Calculated properties

Nb2GaC MAX phase in P63/mmc, Sn substituting for Ga, 1 in 8 by DFT-LDA (remark: doubtful: it includes the strain energy of another functional's geometry) → energy of substitution 0.31 eV
reidite (zirconium silicate) in I4_1/a, No. 88, substitutional B impurity at the Si site, 1 out of 10 by MACE-MPA-0 (machine-learned potential) → energy of substitution 3.54 eV
Au3Ca4Sb in I4/mmm, No. 139, substitutional Pt impurity at the Au site (14-fold site), 1 out of 12 by DFT (PBEsol) → energy of substitution 0.23 eV
SnHg3Se4 in I-42m, Au substituting for Hg (site 2 of 2), 1 in 12 by SCAN+rVV10 (remark: doubtful: it includes the strain energy of another functional's geometry) → energy of substitution 0.38 eV
AgTi2 in I4/mmm, No. 139, substitutional Cd impurity at the Ti site, 1 out of 18 by DFT (r2SCAN) → energy of substitution 0.47 eV
BY in R-3m, No. 166, substitutional Cl impurity at the B site, 1 out of 14 by r2SCAN+SOC (remark: doubtful: it includes the strain energy of another functional's geometry) → energy of substitution 0.64 eV
GaSeZr in P4/nmm, No. 129, substitutional S impurity at the Se site, 1 out of 8 by DFT (r2SCAN) → energy of substitution -0.43 eV
NiTi2 in Fd-3m, No. 227, substitutional In impurity at the Ti site (6-fold site), 1 out of 16 by rMS-RPBEl (remark: doubtful: it includes the strain energy of another functional's geometry) → energy of substitution 0.45 eV
Ga6P2As3Sb in Pm, Si substituting for Ga (next to 1 As and 3 P), 1 in 12 by DFT (PBEsol) (remark: doubtful) → energy of substitution 1.22 eV
Al2C3Ti4V in R-3m, No. 166, substitutional B impurity at the C site (next to 3 Ti and 3 V), 1 out of 12 by hybrid DFT (HSE06) → energy of substitution 0.95 eV
ordered In1.5Ga0.5O3 in R-3, No. 148, substitutional Si impurity at the Ga site (site 1 of 2), 1 out of 4 by PET-OMat-S (machine-learned potential) → energy of substitution -1.76 eV
Pt5PdSe12 in C2/m, As substituting for Se (site 4 of 4), 1 in 24 by HSE06+D3(BJ) (remark: doubtful: it includes the strain energy of another functional's geometry) → energy of substitution 0.39 eV
ordered YSc0.5Al0.5N2 in C2/m, No. 12, substitutional La impurity at the Y site, 1 out of 8 by r2SCAN+SOC (remark: doubtful: the cells may differ in a second way, such as a distortion that only some of them made, so their differences needn't come from the stated change) → energy of substitution 1.57 eV
Fe2O3 (ferric oxide) in R-3c, No. 167, substitutional Ge impurity at the O site, 1 out of 24 by hybrid DFT (HSE06) (remark: doubtful: it includes the strain energy of another functional's geometry) → energy of substitution 0.32 eV
GaIn5P4Sb2 in Pm, No. 6, substitutional Sn impurity at the In site (site 1 of 5), 1 out of 10 by PET-OMat-S (machine-learned potential) → energy of substitution 0.63 eV
HfMoSi6Ti in P2, No. 3, substitutional Ta impurity at the Ti site, 1 out of 4 by DFT (PBEsol) → energy of substitution 0.25 eV
Cu2Sb-type manganese aluminum germanide, substitutional Ti impurity at the Mn site, 1 out of 8 by DFT (r2SCAN) → energy of substitution -0.53 eV
Ag6AlMg5 in C2/m, No. 12, substitutional Ga impurity at the Mg site (site 3 of 3), 1 out of 10 by DFT (r2SCAN) → energy of substitution 0.47 eV
ordered Zr0.5Ti0.5Se2 in P2/m, No. 10, substitutional Al impurity at the Zr site, 1 out of 4 by rVV10 → energy of substitution 2.37 eV
Nb4Ta3Zr in P4/mmm, No. 123, substitutional Na impurity at the Zr site, 1 out of 4 by DFT (PBEsol) (remark: doubtful) → energy of substitution 2.82 eV
MoTa2W2 in R-3m, No. 166, substitutional vanadium impurity at the W site, 1 out of 14 by DFT (PBEsol) → energy of substitution 0.23 eV
MnFeBr4 in R-3m, Te substituting for Br (next to 3 Mn), 1 in 16 by rVV10 → energy of substitution 1.99 eV
MnNa2Se4Sn in I-4, No. 82, substitutional Ga impurity at the Sn site, 1 out of 4 by MS1 (remark: doubtful: it includes the strain energy of another functional's geometry) → energy of substitution 0.45 eV
Al4ScTi2 in I4/mmm, No. 139, substitutional Hf impurity at the Ti site, 1 out of 8 by hybrid DFT (HSE06) → energy of substitution 0.32 eV